Computed values

When the solute element Co at the (100)-oriented free surface of Cu (space group Fm3̄m) (Co terrace adatom, non-reconstructed (9 1̄ 1) slab, steps ∥ [011], 11.4 Å terraces, 7.6 Å of step per adatom) is calculated with DFT (PBEsol) (remark: converged only to about 0.04 eV), the WF shift vs. the pristine surface is -0.22 eV.
We ran DFT (PBEsol) on the S adatom on the (0001) surface of Ru (space group P6₃/mmc) (A-type step (close-packed, square microfacet) on the unreconstructed stepped (011̄9) surface, terraces averaging 10.5 Å in width between alternating A- and B-type steps, S adsorbed in an fcc hollow at the terrace center, coordinated to 3 terrace Ru, 1 S per 8.1 Å of step length) (remark: converged only to about 0.04 eV) and found that its WF shift vs. the pristine surface is 0.03 eV.
We ran DFT (PBEsol) on the solute element W at the (111)-oriented free surface of Ir (space group Fm3̄m) (substitutional W in the Ir edge row of a close-packed step (type B, triangular microfacet), W–W spacing 8.1 Å along the step, unreconstructed vicinal (332) with 12.5 Å terraces) (remark: converged only to about 0.04 eV) and found that its WF shift vs. the pristine surface is 0.03 eV.